Calculated properties

Cu at the Σ13 (510)[001] symmetric tilt grain boundary in bcc Mo, interstitial, 3.95 solute atoms per nm² by PBEsol + Landauer transport (remark: the same calculation in r2SCAN missed its lab check on pure metals' clean boundaries; may not be converged) => ΔγGB (specific resistance change from the clean GB) 0.124 fΩ m², RA 0.684 fΩ m², 1 − T̄ (T̄ = mean electron transmission probability) 46.5 %, Landauer conductance per unit cross-sectional area 0.6803 ×10¹⁵ S/m²
N (interstitial) at a grain boundary in RuAl (CsCl prototype, symmetric tilt, Σ5 (310)[001]), areal solute density 1.18 atoms/nm² by LAK + Landauer transport (remark: the same calculation in r2SCAN missed its lab check on pure metals' clean boundaries) => ΔγGB (specific resistance change from the clean GB) 0.3 fΩ m², RA 2.86 fΩ m², 1 − T̄ (T̄ = mean electron transmission probability) 78.8 %, Landauer conductance per unit cross-sectional area 0.2756 ×10¹⁵ S/m²
aluminum at the Σ5 [001](310) symmetrical tilt grain boundary in fcc iridium, substitutional at Ir site, 4.28 solute atoms/nm² by r²SCAN + Landauer transport (remark: this method missed its lab check on pure metals' clean boundaries; may not be converged) => ΔγGB (specific resistance change from the clean GB) 0.28 fΩ m², RA 1.07 fΩ m², 1 − T̄ (T̄ = mean electron transmission probability) 68.6 %, Landauer conductance per unit cross-sectional area 0.6415 ×10¹⁵ S/m²
Mn at the Σ9 (114)[1-10] symmetric tilt grain boundary in fcc Cu, substituting for Cu, 3.69 solute atoms per nm² by PBEsol + Landauer transport (remark: the same calculation in r2SCAN missed its lab check on pure metals' clean boundaries; a lower structure may exist; what a magnetic solute adds depends strongly on the functional; may not be converged) => ΔγGB (specific resistance change from the clean GB) 0.119 fΩ m², RA 0.237 fΩ m², 1 − T̄ (T̄ = mean electron transmission probability) 21.2 %, Landauer conductance per unit cross-sectional area 0.8948 ×10¹⁵ S/m²
Mo at the Σ7 (21-30) symmetric tilt boundary about [0001] in hcp Ru, substitutional at Ru site, 1.64 solute atoms/nm² by PBEsol + Landauer transport (remark: the same calculation in r2SCAN missed its lab check on pure metals' clean boundaries; may not be converged) => ΔγGB (specific resistance change from the clean GB) 0.030 fΩ m², RA 0.610 fΩ m², 1 − T̄ (T̄ = mean electron transmission probability) 47.1 %, Landauer conductance per unit cross-sectional area 0.7723 ×10¹⁵ S/m²
cobalt at the Σ5 [001](210) symmetrical tilt grain boundary in fcc rhodium, substitutional at Rh site, 3.1 solute atoms/nm² by LDA + Landauer transport (remark: the same calculation in r2SCAN missed its lab check on pure metals' clean boundaries; what a magnetic solute adds depends strongly on the functional; may not be converged) => ΔγGB (specific resistance change from the clean GB) 0.070 fΩ m², RA 0.387 fΩ m², 1 − T̄ (T̄ = mean electron transmission probability) 47.6 %, Landauer conductance per unit cross-sectional area 1.230 ×10¹⁵ S/m²
interstitial F at the Σ7 (321)[-111] symmetric tilt grain boundary in CsCl-type NiAl, areal solute density 3.26 atoms/nm² by r²SCAN + Landauer transport (remark: this method missed its lab check on pure metals' clean boundaries; the solute changed the boundary's structure; may not be converged) => ΔγGB (specific resistance change from the clean GB) 0.239 fΩ m², RA 0.979 fΩ m², 1 − T̄ (T̄ = mean electron transmission probability) 50.6 %, Landauer conductance per unit cross-sectional area 0.5169 ×10¹⁵ S/m²
interstitial H at the (113) twin boundary in C54 TiSi2, 2.79 solute atoms per nm², with a the shortest axis and c the longest by PBEsol + Landauer transport (remark: the same calculation in r2SCAN missed its lab check on pure metals' clean boundaries; may not be converged) => ΔγGB (specific resistance change from the clean GB) 0.21 fΩ m², RA 1.86 fΩ m², 1 − T̄ (T̄ = mean electron transmission probability) 52.8 %, Landauer conductance per unit cross-sectional area 0.2832 ×10¹⁵ S/m²